{"formula": "hydroxylated (-111) face of monoclinic-phase HfO₂ bearing 2.3 terminal and 2.3 bridging OH groups per square nanometer", "case": "surface Hf atom (bonded to 6 O, and to O of the adsorbate; 1.5 Å below the adsorbate-free surface's top heavy atom) beside intact adsorbed Hf(MeCp)2Me(OMe), at a coverage of 0.76/nm²", "xc": "r2SCAN ΔSCF on r2SCAN+rVV10 geometries", "remark": "its lab check passed, but had no case like this; its calibration, in a metal, may not carry over; less sure for a transition metal in a compound", "Hf 4f7/2 XPS binding energy referred to the vacuum level of the surface before adsorption and calibrated to a single measured peak [eV]": 21.42}